orthorhombic Ti2TaSi6(001) slab in C222, film thickness 6.5 Å
functional: HSE
density of states within about 0.2 eV of the Fermi level: 0.667 states/eV per atom

orthorhombic FeRu3Zn12 in Amm2
functional: HSE
calculated band gap: 0.0 eV

Al2PSb in R3m, Bi substituting for Sb (site 2 of 2), 1 in 8
functional: GGA-PBEsol
calculated gap between filled and empty levels: 0.198 eV
calculated widest gap near the Fermi level: 0.228 eV

α-stannous oxide
functional: r2SCAN+D3(BJ)
density of states within about 0.4 eV of the Fermi level: 0.039 states/eV per atom

tetragonal PdNiGe in P4/nmm, point defect Fe(Ni), dopant: Fe, 25%
functional: r²SCAN
density of states within about 0.4 eV of the Fermi level: 0.336 states/eV per atom
spin polarisation near the Fermi level: -42.54 %
net spin moment of the cell: 1.856 μB
largest spin moment on one atom: 2.228 μB

tetragonal Na5HCl4 in I4/mmm, point defect V(Na) (q = 0) (next to 2 Cl and 4 H), 30-site supercell, all Δμ = 0 relative to the elemental phases
functional: GGA-PBEsol
formation energy: 3.0 eV

tetragonal Ni2AuIn in P4/mmm, point defect In(Au) (q = 0), 32-site supercell, all Δμ = 0 relative to the elemental phases
functional: rMS-RPBEl
remark: doubtful: it includes the strain energy of another functional's geometry
formation energy: 0.3 eV

orthorhombic Sr2LaNbN4 in Pmn2_1, point defect V(Nb) (q = 0), 32-site supercell
functional: GGA-PBEsol
calculated gap between filled and empty levels: 0.000 eV

tetragonal Pt2NiZn(100) slab in I4/mmm, film thickness 5.8 Å
functional: r²SCAN
work function: 5.1 eV

CsCl-type TmCd, point defect In(Cd), 1 of 16 replaced
functional: GGA-PBEsol
lattice constant a: 3.702 Å
mean distance from the doped site to its 8 nearest neighbours: 3.215 Å
change in volume per atom: 0.152 %

tetragonal Sr2MgCu3As4 in P-4m2, point defect V(As) (q = 0) (site 1 of 3), 40-site supercell
functional: HSE
density of states within about 0.4 eV of the Fermi level: 0.105 states/eV per atom

CaF2 in Pnma, neutral F interstitial, 48-atom cell, Ca-rich
functional: HSE
formation energy: 7.5 eV

Ni3GaTe2 in P63/mmc
functional: HSE06+D3(BJ)
calculated band gap: 0.0 eV

ZnTe in F-43m, V substituting for Zn, 12.5% V
functional: HSE
net spin moment of the cell: 3 μB
largest spin moment on one atom: 2.590 μB

hcp cobalt in P6_3/mmc, point defect Be(Co), 1 of 36 replaced
functional: r2SCAN+rVV10
remark: doubtful: it includes the strain energy of another functional's geometry
substitution energy: 0.1 eV

cubic TbPd2Sn(110) slab in Fm-3m, film thickness 9.5 Å
functional: PET-OMat-S (machine-learned potential)
surface energy: 0.8 J/m²